Calculated properties

WMoS4, neutral S vacancy (next to 2 Mo and 1 W) in a sheet, 36-atom cell by DFT (PBE) → ionization potential (IP) 5.75 eV
(11-20)-oriented KSbO3 surface [R-3], film 8.2 angstroms in thickness by DFT (PBE) → average nearest-neighbor distance ⟨d_NN⟩ 2.111 Å, film thickness measured between the outermost atomic centers 8.150 Å, minimum nearest-neighbour distance 1.876 Å
AuInSn2, (110) film, about 7 Å thick (on the ordered crystal's own axes), with Ag for the outermost In by DFT (PBE) → theoretical E_gap 0.00 eV
AuBe5-type ZrNi5 [F-43m], neutral Ni-on-Zr antisite, cell size N_atoms = 24 by AM05 (remark: doubtful) → density of states within about 0.4 eV of the Fermi energy 1.419 states/eV per atom, spin polarisation near the Fermi level -12.47 %
Li3AgPd2H4 [Amm2] by DFT (PBEsol) (remark: doubtful: it includes the strain energy of another functional's geometry) → formation energy from the elements -0.33 eV/atom
beta-ZrI2, 2D form, 1-layer slab by r²SCAN+rVV10 → energy of cleavage 0.23 J/m2
PdNiSi2 [P2_1/m] by DFT (LDA) → minimum nearest-neighbour distance 2.247 Å
Cs2SiF6 [Fm-3m], (110) surface, 9.4 Å film by vdW-DF2 → EA 1.56 eV
LiAgTa2O6 [R32] by DFT (PBE) → cell volume per atom 11.7 Å^3/atom
(100)-oriented Hf6CN5 surface [C2/m], film 6.8 angstroms in thickness by DFT (r2SCAN) → average nearest-neighbor distance ⟨d_NN⟩ 2.199 Å, film thickness measured between the outermost atomic centers 4.687 Å, minimum nearest-neighbour distance 2.122 Å
(001)-oriented AuTeI surface [P2_1/c], film 7.1 angstroms in thickness by DFT (r2SCAN) → EA 4.70 eV
Mg6ZnS7 [R-3m] by HSE06+D3(BJ) → theoretical largest E_g near the Fermi energy 2.932 eV, theoretical energy gap between occupied and unoccupied states 2.932 eV